lithium hydrogen selenite(102) surface (space group No. 19), LiHO2 termination above O, from the bulk band edges by HSE06 -> IP 7.78 eV